HSE06 on r2SCAN geometries gives interstitially incorporated Bi in amorphous Si3N4 (mean over cells' lowest sites) (remark: not checked against measurements; a learned potential made the glass; the guest binds to a flaw of the glass in some cells) a (3+/2+) charge transition level above the VBM of 1.51 eV, a (2+/+) charge transition level above the VBM of 1.74 eV and a (+/−) charge transition level above the VBM of 2.54 eV.

HSE06 predicts that a-InGaZnO4 (cooled at 270 K/ps) with interstitial O (at a site where it rests at charge 0 as a peroxide ion, with O bonded to Zn at 2.00 Å, In at 2.07 Å, Ga at 2.30 Å, and O bonded to Ga at 1.95 Å, In at 2.31 Å, In at 2.56 Å) (remark: a learned potential made the glass; not checked against measurements, and a related check on crystals missed; one site in one model; includes a lasting rearrangement of the glass) has a (0/2−) charge transition level above the VBM of 1.58 eV.

DD-r2SCAN gives the O–Ti complex (O_{i}–Ti_{Hf}) in baddeleyite-type HfO2 (in its lowest form at each charge) (remark: not checked against measurements) a (+/0) charge transition level above the VBM of 1.57 eV, a pressure derivative of the (+1/0) level position above the valence-band maximum of -39 meV/GPa and a rate of change with pressure of EC − ET for the (+1/0) level of 47 meV/GPa.

HSE06 gives N on a lattice site (N_{Ge}) in Ge (net spin 1 μB at charge 0 and 0 μB at charge -1, in a metastable form at charge 0) a (0/−) charge transition level above the VBM of 0.36 eV and a (0/−) charge transition level below the CBM of 0.43 eV.

DD-RSH-CAM predicts that an interstitial Ru atom (Ru_{i}) in ordered Sc0.125Al0.875N (Cm, no. 8) (an ordered alloy) (remark: a lower state may be missing; not converged with the cell's size; less sure for a partly filled d or f shell; this method missed its lab check) has a (0/−) charge transition level above the VBM of 4.30 eV, a (0/−) charge transition level below the CBM of 1.71 eV, a (−/2−) charge transition level above the VBM of 5.17 eV and a (−/2−) charge transition level below the CBM of 0.85 eV.

rev-vdW-DF2 gives free-standing InSe monolayer with Cl at the Se site (remark: depends on the cell's size; such values missed their lab check) a (0/−) charge transition level above the VBM of 1.75 eV, a (0/−) charge transition level below the CBM of -0.28 eV and a (0/-1) charge transition level relative to the vacuum level of -4.41 eV.

r2SCAN predicts that a Si interstitial (Si_{i}) in α-quartz SiO2 (P3221, no. 154) (net spin 0 μB at charge +2 and 1 μB at charge +1, in a metastable form at charge +1) (remark: this method missed its lab check) has a (2+/+) charge transition level above the VBM of 3.88 eV and a (2+/+) charge transition level below the CBM of 2.72 eV.

rev-vdW-DF2 predicts that an adatom of Pt on free-standing monolayer h-BN (remark: such values missed their lab check) has a (+/0) charge transition level above the VBM of -0.46 eV, a (+1/0) charge transition level relative to the vacuum level of -6.44 eV, a (0/−) charge transition level above the VBM of 3.19 eV and a (0/-1) charge transition level relative to the vacuum level of -2.78 eV.

r2SCAN with HSE06 band edges gives Fe at the Ga position (Fe_{Ga}) in CuAu-ordered Ga0.5Al0.5As (P-4m2, no. 115) (an ordered alloy) (remark: less sure for a partly filled d or f shell; this method missed its lab check) a (0/−) charge transition level above the VBM of 0.92 eV and a (0/−) charge transition level below the CBM of 0.93 eV.

DD-RSH-CAM predicts that an interstitial W atom (W_{i}) in cubic SrTiO3 (remark: a lower state may be missing; spin-orbit coupling matters here, and is left out; less sure for a partly filled d or f shell; an unsure finite-size correction; this method missed its lab check) has a (6+/5+) charge transition level above the VBM of 2.38 eV and a (6+/5+) charge transition level below the CBM of 1.89 eV.

HSE06 gives an interstitial B atom (B_{i}) in InP (remark: a lower state may be missing; this method missed its lab check) a (3+/+) charge transition level above the VBM of 0.37 eV, a (3+/+) charge transition level below the CBM of 1.04 eV, a (+/0) charge transition level above the VBM of 1.38 eV and a (+/0) charge transition level below the CBM of 0.04 eV.

HSE06 predicts that Cu at the Ti position (Cu_{Ti}) in rutile TiO2 (remark: less sure for a partly filled d or f shell; the host's gap is unsure; this method missed its lab check) has a (−/2−) charge transition level above the VBM of 0.95 eV, a (−/2−) charge transition level below the CBM of 2.46 eV, a (2−/3−) charge transition level above the VBM of 2.92 eV and a (2−/3−) charge transition level below the CBM of 0.49 eV.